First-principles data

Formula; Space group; Case; Theory; Remark; Result
Mg2Ag3Ga; Cmmm; interstitial B; r2SCAN; -; "binding energy of an extra boron atom to the host lattice -1.97 eV; partial atomic volume of a single added B atom 11.5 Å3; net cell magnetic moment change ΔM for one added B atom 0.00 Bohr magnetons"
In2AsP; P-4m2; interstitial H; a hydrogen-like model (on r2SCAN+rVV10's band mass); a hydrogen-like estimate; "deepest defect energy level (above the VBM or below the CBM, whichever is closer) 0.00 eV; donor ionization energy 0.00 eV"
Ac(CN2)Cl; P21/m, No. 11; Cl vacancy (VCl); r2SCAN+rVV10, against HSE06's band edges; -; "donor ionization energy 1.60 eV; acceptor level above the VBM 4.27 eV; deepest defect energy level (above the VBM or below the CBM, whichever is closer) 1.60 eV"
BiCoS; P213, No. 198; -; r2SCAN+rVV10; -; "modulus of elasticity in shear 79 GPa; E-modulus 194 GPa"
BaAg2O2; I41/amd, No. 141; -; r2SCAN; -; mean atomic volume 18.5 Å^3/atom
Ti5MoN6; C2/m, No. 12; Ag at infinite dilution; r2SCAN; -; "solution energy of Ag 3.32 eV; solution enthalpy ΔH_sol of Ag at the solid solubility limit 3.32 eV; misfit volume of Ag 5.9 Å3"
Ti6Ge5(011) surface; Ibam, No. 72; -; LDA; -; surface energy γ 1.99 J/m²
In2SbSe; P4/mmm; (210) surface; r2SCAN; -; work function Φ 4.42 eV